Computed values

Task: estimate the r2SCAN+rVV10 with HSE06 band edges result for Cl substituting for O in haidingerite (CaHAsO₄·H₂O) (crystallographic site 8d, x/a = 0.11, y/b = 0.01, z/c = 0.66).
Answer: ε(-1/+1) − Ev 3.88 eV and Ec − ε(-1/+1) 2.39 eV

Task: estimate the r2SCAN+rVV10 with HSE06 band edges result for N vacancy in CdCON2H4Cl2 (P-1) (site 2i at 0.23 0.84 0.42, in equilibrium with the phases into which the crystal would decompose) (remark: further charges may be stable).
Answer: E_form (EF at midgap) 1.66 eV

Q: What does r2SCAN+rVV10 give for C₁₇H₉Cl₂NO₃Pb(11-1) (P-1) (top layer H (out of C₂HCl), then C, 2 H, 2 C, 2 C, OH, C₂Cl (out of C₂HCl) and Cl)?
A: The tensile surface stress τ averaged over in-plane directions is 0.0 N/m.

Task: estimate the hybrid DFT (HSE06) result for F substituting for O in Y₄Si₂O₇S₃ (I4₁/amd) (Wyck. 16h, x/a = 0, y/b = 0.02, z/c = 0.17).
Answer: ε(-1/+1) − Ev 3.37 eV and Ec − ε(-1/+1) 0.17 eV

Q: What does DFT (r2SCAN) give for Ba₅Ag₂(110) (C2/c) (top layer Ba, then Ag)?
A: The displacement of surface barium atoms away from the middle of the slab is -0.10 Å.

Task: estimate the r2SCAN with HSE06 band edges result for a N antisite on the In site in In₂(CN₂)₃ (R-3c).
Answer: ε(0/+2) − Ev 0.27 eV, Ec − ε(0/+2) 3.10 eV, ε(-1/0) − Ev 1.88 eV, Ec − ε(-1/0) 1.48 eV, ε(-2/-1) − Ev 2.84 eV and Ec − ε(-2/-1) 0.53 eV

Q: What does r2SCAN with HSE06 band edges give for P substituting for Si in CaMg₃SiN₄ (I4₁/a)?
A: The ε(0/+1) − Ev is 3.50 eV and the Ec − ε(0/+1) is 0.21 eV.

Task: estimate the r2SCAN with HSE06 band edges result for a Bi vacancy in NdBi₂O₄Br (P4/mmm).
Answer: number of unpaired electrons in the +1 charge state 2, number of unpaired electrons in the 0 charge state 1, number of unpaired electrons in the -1 charge state 0.00 and number of unpaired electrons in the -3 charge state 0.00

Q: What does r2SCAN with HSE06 band edges give for Sn substituting for Bi in orthorhombic BiB₃O₆?
A: The number of unpaired electrons in the +1 charge state is 0.00, the number of unpaired electrons in the 0 charge state is 1 and the number of unpaired electrons in the -1 charge state is 0.00.

Task: estimate the DFT (r2SCAN) result for Cd₂GeP₄(100) (Pnma) (top layer Cd₂GeP₂, then 2 P).
Answer: tensile surface stress τ averaged over in-plane directions 0.3 N/m

Task: estimate the hybrid DFT (HSE06) result for CaAu2SnSe4 (I222).
Answer: calculated monolayer band gap 3.16 eV

Q: What does r2SCAN with HSE06 band edges give for Si substituting for Al in Cu₂GaAlSe₂S₂ (C2) (remark: further charges may be stable)?
A: The zero-phonon line for hole capture in charge state -1 is 1.99 eV, the Franck–Condon relaxation energy on hole trapping by the -1 charge state is 0.78 eV, the emission maximum assuming radiative hole capture by a center of charge -1 is 1.21 eV and the 300 K emission peak width (FWHM) for capture of a VBM hole by the -1 charge state is 0.48 eV.

Task: estimate the DFT (r2SCAN) result for W migration by the interstitial mechanism in InP (zinc-blende, charge +1, unpaired electrons: 1) (remark: The search reached its limit of time before it had tried every likely hop, so a lower path is likelier than usual; If the spin changes on the way, to 3 unpaired electrons, the barrier in r2SCAN could be as low as 0.95 eV; If the spin changes on the way, to 3 unpaired electrons, the barrier in HSE06 could be as low as 0.78 eV).
Answer: energy barrier for migration in three dimensions 1.17 eV

Q: What does DFT (r2SCAN) give for the (100) surface of Ba2ZrTaO6 (Fm-3m) (ending in half a plane of Ba2O2 over ZrTaO4)?
A: The displacement of surface oxygen atoms away from the middle of the slab is -0.08 Å and the displacement of surface barium atoms away from the middle of the slab is -0.05 Å.

Task: estimate the PBE0 result for F on O's site next to interstitial H in ZrSiO4 (I41/amd).
Answer: ε(0/+2) − Ev 4.35 eV, ε(-1/0) − Ev 6.40 eV and ε(-2/-1) − Ev 6.59 eV

Task: estimate the DFT (r2SCAN) result for Zn₂InPN₄(120) (Pmn2₁) (top layer Zn, then N, In (out of InN), N (out of InN) and ZnPN₂, from the bulk band edges).
Answer: conduction band minimum below the vacuum level 3.2 eV